Simulation summary

[r²SCAN] Ge (germanium), Bi_Ge, charge +1: on-site force constant of Bi (in any direction) = 10.9 eV/Å²
[HSE06] wurtzite AlN [P63mc], Bi on Al's site, charge +2 (remark: from a small supercell, whose images affect the defect strongly): on-site force constant of Bi (softest direction) = 28.8 eV/Å², on-site force constant of Bi (intermediate direction) = 32.5 eV/Å², on-site force constant of Bi (stiffest direction) = 32.5 eV/Å²
[HSE06] zinc-blende GeSi [F-43m], Bi on Ge's site, ordered model, charge +1: on-site force constant of Bi (in any direction) = 12.2 eV/Å²